Calculated properties

| compound | system | functional | remark | ¹⁷O NMR quadrupolar coupling parameter C_Q [MHz] |
|---|---|---|---|---|
| amorphous InGaZnO4 (cooled at 270 K/ps) | O atom (bonded to 1 In, 1 Ga and 1 Zn; 3.31 Å from the defect) at an O vacancy holding one H (charge -1; as H on metal; the missing O was bonded to 2 In, 1 Ga and 1 Zn; nearest metals Zn at 1.8 Å, In at 1.8 Å, Ga at 1.9 Å, In at 2.7 Å and Ga at 3.3 Å) | HSE06 on r2SCAN geometries | such values missed their lab check; a learned potential made the glass; it may ionize in a larger cell; metals trap two of the electrons, and in HSE06 such forms are almost never as stable as charge +1; includes a lasting rearrangement of the glass | 4.86 |